gas-phase dissociative ionization e⁻ + n-C5H12 → CH3CH2CHCH2CH3 + H⁺ + 2 e⁻, parent molecule: pentane
functional: B2GP-PLYP-D3(BJ)//ωB97X-D3(BJ)
remark: this method's mean absolute error is over its lab check's limit
thermochemical threshold energy at 0 K: 17.66 eV

loss of F⁻ from CrOF3 on gas-phase electron attachment to leave neutral CrOF2
functional: B2GP-PLYP-D3(BJ)//ωB97X-D3(BJ)
remark: not checked against measurements; spin-contaminated
thermochemical threshold energy at 0 K: -0.43 eV

gas-phase dissociative ionization e⁻ + MoOCl(NEt2) → MoCl(NEt2) + O⁺ + 2 e⁻
functional: r²SCAN-D4//ωB97X-D3(BJ)
remark: not checked against measurements; a ground state's spin is unsure
thermochemical threshold energy at 0 K: 20.33 eV

gas-phase dissociative electron attachment e⁻ + PH2(NHMe) → PH(NHMe)⁻ + H
functional: ωB97M-V//ωB97X-D3(BJ)
remark: not checked against measurements
thermochemical threshold energy at 0 K: 2.55 eV

loss of H⁻ from SiH2(OH)2 on gas-phase electron attachment to leave neutral SiH(OH)2
functional: B2GP-PLYP-D3(BJ)//ωB97X-D3(BJ)
remark: not checked against measurements
thermochemical threshold energy at 0 K: 3.44 eV

gas-phase dissociative ionization e⁻ + InEtCl → InCl + C2H5⁺ + 2 e⁻
functional: CCSD(T)//ωB97X-D3(BJ)
remark: not checked against measurements
thermochemical threshold energy at 0 K: 8.50 eV

loss of Cl⁻ from GeCl2I on gas-phase electron attachment to leave neutral GeClI
functional: B2GP-PLYP-D3(BJ)//ωB97X-D3(BJ)
remark: not checked against measurements
thermochemical threshold energy at 0 K: -1.44 eV

the gas-phase dissociative ionization e⁻ + ZrH → Zr⁺ + H + 2 e⁻
functional: r²SCAN-D4//ωB97X-D3(BJ)
remark: not checked against measurements; a ground state's spin is unsure; an atom's spin-orbit lowering may be too small
thermochemical threshold energy at 0 K: 9.25 eV